First-principles data

With r2SCAN, we obtain for a (11-20)-oriented Fe2Co surface (#164) (7.9 Å film) a mean distance to the nearest neighbour of 2.412 Å, a distance between the film's outermost nuclei of 6.199 Å and a shortest distance between two atoms of 2.379 Å. With PBEsol, we obtain for La3Zn2 (#139) a density of states within about 0.2 eV of the Fermi level of 1.030 states/eV per atom. Calculations on Ta substituting for Sb (6-fold site) in Sb4Te3 (R-3m) (1 in 16) with PBEsol (remark: doubtful: the moment doesn't fit the electron count, so bands are partly filled on this k-mesh) yield a theoretical gap between filled and empty levels of 0.000 eV. Calculations on a (11-20)-oriented Au3ZnSn3 surface (#148) (7.9 Å film) with r2SCAN yield a mean distance to the nearest neighbour of 2.659 Å, a distance between the film's outermost nuclei of 6.263 Å and a shortest distance between two atoms of 2.540 Å. With PBEsol, we obtain for a (110)-oriented Fe2Al surface (#141) (7.6 Å film) a work function of 4.27 eV. Calculations on Y15ScSi16 (#42) with r2SCAN yield a lattice constant a of 8.533 Å, a lattice constant b of 15.31 Å and a lattice constant c of 21.07 Å. Calculations on a neutral Al-site vacancy (V_{Al}) (11-fold site) in γ-Cu9Al4 (52-atom cell, Al-rich) with r2SCAN (remark: doubtful) yield a defect formation energy of 2.34 eV. With LDA, we obtain for a neutral Mg-site vacancy (V_{Mg}) (next to 4 S) in Mg3Cd3S5Te (#8) (36-atom cell) (remark: doubtful: the moment doesn't fit the electron count, so bands are partly filled on this k-mesh) a theoretical widest gap near the Fermi level of 1.276 eV and a theoretical gap between filled and empty levels of 0.000 eV. Calculations on neutral antisite Zn on the Al sublattice (Zn_{Al}) in LaPd4ZnAl2 (#166) (32-atom cell, from the pure elements) with PBEsol yield a defect formation energy of 0.76 eV. Calculations on a (001)-oriented β-plumbic oxide surface (6.8 Å film) with HSE06 yield an electron affinity of 6.75 eV. With MS-B86bl, we obtain for Ca3LaPd4 (P4/mmm) a density of states within about 0.4 eV of the Fermi level of 0.364 states/eV per atom. With r2SCAN, we obtain for a (001)-oriented Pd2Au surface (#15) (6.9 Å film) a mean distance to the nearest neighbour of 2.779 Å, a distance between the film's outermost nuclei of 4.769 Å and a shortest distance between two atoms of 2.771 Å.